Calculations on the reaction Hf(NEtMe)4 → C12H31HfN4* + H* (by C-H scission; Hf(NEtMe)4 = tetrakis(ethylmethylamido)hafnium) at a full inhibitor layer of acetic acid (bound by AcOH → C2H3O2* + ½ H2; 7.4 per nm²) on pristine W(110) (1.48 nm² surface unit cell) with optB88-vdW//r²SCAN+rVV10 (remark: not checked against measurements; from a constrained structure, not a true saddle; the inhibitors move aside, over an unknown barrier) yield an E_TS relative to the separated reactants of 3.12 eV, an energy barrier with respect to the adsorbed state of 4.02 eV and an E_TS(inhibited) − E_TS(uninhibited), each at its best site of 5.85 eV.